At the PET-OMat-S (machine-learned potential) level, Al9 Cu1 Rh2 in P-3m1 shows a B_0 of 114 GPa.

According to PET-OMat-S (machine-learned potential), Ge1 Ir1 V6 in Pm-3 has a B_0 of 201 GPa.

At the GGA-PBEsol level, Sr2LuSbO6 in C2/m shows a B_0 of 147 GPa.

According to PET-OMat-S (machine-learned potential), MnPd5 in Cmmm has a B_0 of 147 GPa.

According to GGA-PBEsol, Ge1 In1 La1 Si1 in P3m1 has a B_0 of 69 GPa.

At the r²SCAN level, ScAlN2 in P2/m shows a B_0 of 231 GPa.

At the GGA-PBEsol level, Ga1 Gd3 O6 in R3 shows a B_0 of 142 GPa.

At the HSE06+D3(BJ) level, In2 S5 Se1 in P1 shows a B_0 of 23 GPa.

At the GGA-PBEsol level, Cd5HgTe6 in P3m1 shows a B_0 of 41 GPa.

At the PET-MAD-S 1.6 (machine-learned potential) level, HgZn4S4Te in R3m shows a B_0 of 63 GPa.

According to GGA-PBEsol, Ge1 Hg1 Li2 S2 Te2 in C2 has a B_0 of 35 GPa.

According to GGA-PBEsol, Cu2 Hf3 Rh1 in P4/mmm has a B_0 of 156 GPa.

According to SevenNet-l3i5 (machine-learned potential), ScSeO3Cl in P21/m has a B_0 of 50 GPa.

At the GGA-PBEsol level, Al1 Pt1 Rh1 Ti1 in I-4m2 shows a B_0 of 216 GPa.

According to PET-OMat-S (machine-learned potential), Cu1 Se2 Y1 in P2/m has a B_0 of 53 GPa.

According to GGA-PBEsol, As1 Se1 Zr1 in Immm has a B_0 of 105 GPa.